With scalar-relativistic CCSD(T), we obtain for an isolated Ne⁰–Ga⁰ atom pair (CM-frame energies, classical scattering off the repulsive wall of the lowest electronic state found) (remark: not checked against measurements) a diffusion cross-section Q⁽¹⁾ at E = 100 eV of 2.70 Å².

Calculations on an isolated pair of neutral Mg and As atoms (lowest electronic state found, classical scattering by the repulsive part of the potential, by centre-of-mass energy) with scalar-relativistic ωB97M-V (remark: not checked against measurements) yield a diffusion cross-section Q⁽¹⁾ at E = 100 eV of 3.08 Å², a diffusion cross-section Q⁽¹⁾ at E = 300 eV of 1.79 Å², a diffusion cross-section Q⁽¹⁾ at E = 1000 eV of 0.885 Å² and a diffusion cross-section Q⁽¹⁾ at E = 3000 eV of 0.404 Å².